Calculated properties

We ran LAK on r2SCAN geometries on a Zn atom (bonded to 4 O; 3.34 Å from the defect) at interstitial H (charge -1; as H on metal; nearest metals Zn at 1.6 Å, Ga at 1.8 Å, Ga at 2.9 Å, Zn at 3.1 Å and Zn at 3.2 Å) in non-crystalline Ga-Zn oxide of metal composition Ga:Zn = 2:1 (remark: such values missed their lab check; a learned potential made the glass; usually not the lowest form at this charge) and found that its C_Q (e²qQ/h) of ⁶⁷Zn is -29.7 MHz. We ran binary-encounter-Bethe (BEB) theory on G0W0 levels//ωB97X-D3(BJ) on gaseous HfCl3(OH) (name: trichloro(hydroxo)hafnium) (remark: not checked against measurements) and found that its electron-impact ionisation rate coefficient for Maxwellian electrons at kT = 2 eV is 2.4e-16 m³/s, its electron-impact ionisation rate coefficient for Maxwellian electrons at kT = 3 eV is 2.6e-15 m³/s, its electron-impact ionisation rate coefficient for Maxwellian electrons at kT = 5 eV is 2e-14 m³/s and its electron-impact ionisation rate coefficient for Maxwellian electrons at kT = 10 eV is 1.1e-13 m³/s. We ran r2SCAN+rVV10 on a surface Hf atom (bonded to 3 O and 3 F, and to Br of the adsorbate; 2.7 Å below the adsorbate-free surface's top heavy atom) beside intact adsorbed HBr on am-HfO2 with a surface F concentration of 6.7 at./nm² (areal coverage of 0.84 per square nanometer) (remark: one small patch, and a learned potential made the glass; the surface is metastable, as it has a lower form; at best metastable, as a reacted form is lower; a bond of the surface opens) and found that its smallest bonded Hf–O distance is 1.96 Å, its maximum Hf–O bond length is 2.05 Å, its smallest bonded Hf–F distance is 2.19 Å, its maximum Hf–F bond length is 2.22 Å and its Hf(surface)-Br(adsorbate) bond distance is 2.82 Å. We ran DD-PBE0 on HSE06 geometries on strontium replacing gallium (SrGa) in β-gallium oxide (space group C2/m) (charge 0, spin 1/2, on the Ga site with 6 O at a mean 2.00 Å, about C1 symmetry, nucleus: Ga with 6 O at 1.93 to 2.09 Å, 2.09 Å from the atom with the most spin) (remark: a lower, rearranged state exists) and found that its net unpaired spin inside the atomic Voronoi polyhedron is -0.003 electrons. We ran r2SCAN with HSE06 band edges on Br on O's site in cubic Sc2O3 (space group Ia-3) (remark: an unsure finite-size correction; the carriers may be the host's own; a charge may not be stable; the host's gap may be too narrow; this method missed its lab check) and found that its (2+/5+) level relative to the valence band maximum is 0.36 eV and its (2+/5+) level's depth below the conduction band minimum is 5.33 eV. We ran r2SCAN on a suspended (100)-oriented film, 0.69 nm in thickness, of niobium arsenide (NbAs) (space group I41md) (4 atomic planes, ordered array of 2.4 N adatoms per nm² on the upper surface) (remark: magnetic here, unlike the bulk, perhaps spuriously) and found that its adsorbate height h_N measured from the film's topmost atom is 0.60 Å and its minimum distance between adsorbed N and its nearest Nb neighbor is 2.02 Å. When the reaction Zn(CH3)2(g) → ZnCH3* + CH3* (dissociative adsorption; ZnCH3 goes to the As atom and CH3 to the Ga atom) at two top atoms that face each other across a trough (bare Ga and bare As) on clean (110)-oriented GaAs surface (in-plane supercell area 1.35 nm²) is calculated with r2SCAN+rVV10, the qB(reacting Ga, TS) is 0.82 e, the qB(reacting As, TS) is -0.77 e, the qB(reacting Zn, TS) is 0.82 e and the qB(reacting C, TS) is -0.56 e. We ran B2GP-PLYP-D3(BJ)//ωB97X-D3(BJ) on the gas-phase dipolar dissociation e⁻ + Co(CF3)(CO)3 → Co(CF3)(CO)2⁻ + CO⁺ + e⁻ (remark: not checked against measurements; the double hybrid and the other functionals disagree; a ground state's spin is unsure; spin-contaminated) and found that its thermochemical onset at 0 K is 14.64 eV.